transition-state theory on HSE06-D3(BJ)//r2SCAN+rVV10 predicts that the reaction O-H* + RuO4 → O-RuO3(OH)* at a full inhibitor layer of octylphosphonic acid (bound by OctPO3H2 + OH* → PC8H18O3* + H2O; 4.1 per nm²), less one molecule per cell, on amorphous SiO2 with 4.1×10¹⁴ OH/cm² (1.45 nm² supercell, gas pressure 10 Pa) (remark: not checked against measurements; an unconfirmed saddle; one patch of a glass that a learned potential made; the reference layer relaxed to a lower form; the slab has a lower form; with estimated vibrations) has a log10 of the rate constant of the reaction from the adsorbed state in s⁻¹ (250 °C) of -3.3. transition-state theory on rev-vdW-DF2//r2SCAN+rVV10 predicts that the reaction [C2H5O]* + Ru(tmm)(CO)3 → [C2H5O]Ru(tmm)(CO)2* + CO (Ru(tmm)(CO)3 = tricarbonyl(trimethylenemethane)ruthenium) at a full inhibitor layer of ethanol (bound by EtOH → C2H5O* + ½ H2; 5.7 per nm²) on bare Ru(0001) (1.57 nm² cell, gas at 10 Pa) (remark: not checked against measurements; from a constrained structure, not a true saddle; with estimated vibrations) has a log10 of the rate constant of the reaction from the adsorbed state in s⁻¹ (250 °C) of -24.8.